| Crystal | Symmetry | System | Method | Remark | Result |
|---|---|---|---|---|---|
| NbPdCu4 | F-43m | neutral V_{Nb} defect, 24-atom cell | rev-vdW-DF2 | - | density of states within about 0.4 eV of the Fermi level 0.465 states/eV per atom |
| ordered YTe0.5S0.5 | P63/mmc | - | DFT (PBEsol) | - | density of states within about 0.4 eV of the Fermi level 0.313 states/eV per atom |
| Nb2VSi2 | P4/mbm | neutral Vac_{Nb} defect, 30-atom cell | MS-B86bl | - | density of states within about 0.4 eV of the Fermi level 0.565 states/eV per atom |
| YB4 | P4/mbm | Cd_{Y} defect, 1 in 8 | HSE06 hybrid DFT | - | density of states within about 0.4 eV of the Fermi level 0.104 states/eV per atom |
| Zr2PdAl3 | P63/mmc | - | HSE06 hybrid DFT | - | density of states within about 0.4 eV of the Fermi level 0.675 states/eV per atom |
| L21 MnCo2Al | - | Cu_{Mn} defect, 1 in 8 | HSE06 hybrid DFT | - | density of states within about 0.4 eV of the Fermi level 0.517 states/eV per atom; spin polarisation near the Fermi level -34.21 %; net spin moment of the cell 38.16 μB; largest spin moment on one atom 3.417 μB |
| Cu3Au-type Pt3In | - | Ti_{In} defect, 1 in 8 | r2SCAN+SOC | - | density of states within about 0.4 eV of the Fermi level 0.608 states/eV per atom |
| ScRhCoIn | F-43m | Ga substituting for In, 1 in 8 | HSE06 hybrid DFT | - | density of states within about 0.4 eV of the Fermi level 0.199 states/eV per atom |
| Hf3TaFe4 | P4/mmm | neutral V_{Hf} defect (site 2 of 2), 32-atom cell | optB88-vdW | - | density of states within about 0.4 eV of the Fermi level 0.714 states/eV per atom; spin polarisation near the Fermi level 12.01 %; net spin moment of the cell 1.197 μB; largest spin moment on one atom 0.513 μB |
| Hf2Ni12P7 | P-6 | - | N12 | - | density of states within about 0.4 eV of the Fermi level 0.469 states/eV per atom |
| TiPtAl5 | P4/mmm | - | DFT (PBEsol) | - | density of states within about 0.4 eV of the Fermi level 0.496 states/eV per atom |
| Pt3In8Ga | Pm-3m | Ni_{Pt} defect, 1 in 6 | DFT-LDA | - | density of states within about 0.4 eV of the Fermi level 0.351 states/eV per atom |
| CrFeAs | P-62m | Nb substituting for Cr, 1 in 9 | r2SCAN meta-GGA | not the ground state; doubtful | density of states within about 0.4 eV of the Fermi level 0.734 states/eV per atom; spin polarisation near the Fermi level 15.55 %; net spin moment of the cell 28.8 μB; largest spin moment on one atom 2.925 μB |
| Ba4GaO | Pmn21 | neutral O vacancy, 24-atom cell | r2SCAN meta-GGA | - | density of states within about 0.4 eV of the Fermi level 0.905 states/eV per atom |
| Nb6Fe7 | R-3m | - | r2SCAN meta-GGA | - | density of states within about 0.4 eV of the Fermi level 0.913 states/eV per atom; spin polarisation near the Fermi level 10.81 %; largest spin moment on one atom 2.725 μB |
| ordered Hf0.5Zr1.5N | Cmmm | neutral V_{N} defect (site 3 of 3), 24-atom cell | DFT (PBEsol) | - | density of states within about 0.4 eV of the Fermi level 0.603 states/eV per atom |
| Y5Te | P4/mmm | Br_{Te} defect, 1 in 4 | DFT (PBEsol) | - | density of states within about 0.4 eV of the Fermi level 1.309 states/eV per atom |
| V2Mn3Ru3 | R3m | neutral Vac_{Mn} defect (next to 1 Mn, 7 Ru and 6 V), 32-atom cell | r2SCAN+rVV10 | doubtful | density of states within about 0.4 eV of the Fermi level 0.820 states/eV per atom; spin polarisation near the Fermi level 7.17 %; net spin moment of the cell 38.1 μB; largest spin moment on one atom 3.760 μB |
| InGaS2 | I4/mcm | - | DFT (PBEsol) | - | density of states within about 0.4 eV of the Fermi level 0.098 states/eV per atom |
| La2Zn7Ga | P-4m2 | neutral V_{Zn} defect (site 4 of 5), 30-atom cell | HSE06 hybrid DFT | - | density of states within about 0.4 eV of the Fermi level 0.505 states/eV per atom |
| Pd4PtTe | C2/m | - | DFT (PBEsol) | - | density of states within about 0.4 eV of the Fermi level 0.840 states/eV per atom; shear modulus (Hill average) 34.82 GPa; Young's modulus (Hill average) 98.41 GPa; highest zone-centre vibration of the computed cell 199.1 cm⁻¹; Poisson's ratio (Hill average) 0.413; longitudinal speed of sound in a polycrystal 4.211 km/s |
| SrTcO3 | Imma | neutral V_{O} defect (6-fold site), 30-atom cell | r2SCAN meta-GGA | - | density of states within about 0.4 eV of the Fermi level 0.535 states/eV per atom |
| Hf4InTe8 | R-3m | neutral Te_{i} defect, 52-atom cell | DFT-LDA | - | density of states within about 0.4 eV of the Fermi level 0.376 states/eV per atom |
| HfNi2Si2 | I4/mmm | W_{Hf} defect, 1 in 9 | r2SCAN+SOC | - | density of states within about 0.4 eV of the Fermi level 0.504 states/eV per atom |
| AuNiBi | F-43m | Al_{Ni} defect, 1 in 8 | r2SCAN meta-GGA | doubtful | density of states within about 0.4 eV of the Fermi level 0.490 states/eV per atom |
| L21 Co2FeAl | - | Li_{Co} defect, 12.5% Li | r2SCAN meta-GGA | - | density of states within about 0.4 eV of the Fermi level 0.347 states/eV per atom; spin polarisation near the Fermi level 1.55 %; net spin moment of the cell 19.34 μB; largest spin moment on one atom 2.929 μB |
| Y3Pt2Zn9 | C2/m | neutral Pt_{Zn} defect (5-fold site), 28-atom cell | DFT (PBEsol) | doubtful: it relaxed to a cell whose proportions differ from the given one's by over 8% | density of states within about 0.4 eV of the Fermi level 0.476 states/eV per atom |
| FeCo2Ga | P4/mmm | neutral Co_{Fe} defect, 32-atom cell | mBEEF | - | density of states within about 0.4 eV of the Fermi level 0.456 states/eV per atom; spin polarisation near the Fermi level -14.39 %; net spin moment of the cell 41.32 μB; largest spin moment on one atom 2.908 μB |
| YbAl2Si2 | P-3m1 | neutral V_{Al} defect, 30-atom cell | mBEEF | doubtful | density of states within about 0.4 eV of the Fermi level 0.266 states/eV per atom |
| HfTi2In | P4/mmm | - | r2SCAN meta-GGA | - | density of states within about 0.4 eV of the Fermi level 1.108 states/eV per atom |
| 6R-TaSe2 | - | W_{Ta} defect (site 1 of 2), 1 in 8 | rVV10 | - | density of states within about 0.4 eV of the Fermi level 0.599 states/eV per atom |
| AuAl | I4/mcm | - | r2SCAN meta-GGA | - | density of states within about 0.4 eV of the Fermi level 0.259 states/eV per atom |